compound	symmetry	system	theory	result
InGa<sub>5</sub>Te<sub>6</sub>	Cm	nanosheet, number of layers: 2	HSE06	theoretical smallest direct gap 1.871 eV
(110)-oriented cubic tripotassium antimonide surface	-	slab thickness = 11.6 Å	LDA	γ<sub>surf</sub> 0.30 J m⁻²
Co2Si	Pnma	-	PBE	magnetic moment 0.19 Bohr magnetons per atom
SnPtS<sub>4</sub>	C2/m	nanosheet, 1-layer-thick film	PBE+D3(BJ)	average nearest-neighbor distance 2.445 Å; thickness d from the bottommost to the topmost atom 3.021 Å; cell parameter a 3.603 Å; lattice parameter b 12.40 Å